When rhombohedral RuKO3 (space group R-3, rhombohedral) (biaxial ε_∥ = +3%, (0001) plane) is calculated with r2SCAN, the ε_⊥ (normal to the (0001) plane) is -1.639 %.